DFT results

r²SCAN+rVV10 predicts that Pb4SeS3 [R-3m, rhombohedral] has a net magnetic moment of 0.00 μB per atom. r²SCAN+U predicts that FeOF (iron(III) oxyfluoride) [P2_1/c, monoclinic] has a net magnetic moment of 0.00 μB per atom. rev-vdW-DF2 predicts that CaBi2Se4 [R-3m, rhombohedral] has a net magnetic moment of 0.00 μB per atom. r²SCAN+rVV10 predicts that Sr2PbFeO6 [P21/c] has a net magnetic moment of 0.00 μB per atom. PBE gives ScTi3C4 [Pm-3m, cubic] a net magnetic moment of 0.00 μB per atom. PBE predicts that Ti3B8P6 [P-3m1, trigonal] has a net magnetic moment of 0.00 μB per atom. PBE predicts that MgSc2O4 [R3m] has a net magnetic moment of 0.00 μB per atom. r²SCAN+rVV10 predicts that ThUSb2As2 [I4/mmm, tetragonal] has a net magnetic moment of 0.00 μB per atom. r2SCAN gives SiO2 (silicon dioxide) [I-4, tetragonal] a net magnetic moment of 0.00 μB per atom. r²SCAN+rVV10 predicts that Cs2RhOCl5 [Cmcm, orthorhombic] has a net magnetic moment of 0.00 μB per atom. r²SCAN+U predicts that Co3Ru2Br12 [P31m, trigonal] (remark: the magnetic order is undecided) has a net magnetic moment of 0.41 μB per atom. r²SCAN+U predicts that CrHf(BO3)2 [P-1, triclinic] has a net magnetic moment of 0.00 μB per atom. r2SCAN gives Rb2O3(ClO4) [Pmn2_1, orthorhombic] (remark: the magnetic order is undecided) a net magnetic moment of 0.10 μB per atom. r2SCAN gives Ba2Sr2Cu2Fe2O9 [P4/mmm, tetragonal] a net magnetic moment of 0.00 μB per atom. optB86b-vdW gives BaYAgTe3 [Cmcm, orthorhombic] a net magnetic moment of 0.00 μB per atom. r2SCAN predicts that Fe3Ti2O8 [C2/m] has a net magnetic moment of 0.00 μB per atom. PBE gives NdIr4B4 [P4_2/n, tetragonal] (remark: 4f moments left out) a net magnetic moment of 0.00 μB per atom. r2SCAN predicts that La3Os2N6 [I4/mmm, tetragonal] has a net magnetic moment of 0.00 μB per atom. r²SCAN+rVV10 predicts that CaSn2F6 [P-1, triclinic] has a net magnetic moment of 0.00 μB per atom. HSEsol gives K2LiScP2 [Pccm] a net magnetic moment of 0.00 μB per atom. r²SCAN+rVV10 predicts that Ag3Bi3Sn2Se8 [C2/m, monoclinic] has a net magnetic moment of 0.00 μB per atom. r²SCAN+U gives MnF3 (manganese trifluoride) [P6/m, hexagonal] a net magnetic moment of 1.00 μB per atom. r²SCAN+rVV10 predicts that HfVBr6 [P-31m] has a net magnetic moment of 0.00 μB per atom. PBE predicts that Heusler ScPd2Al has a net magnetic moment of 0.00 μB per atom.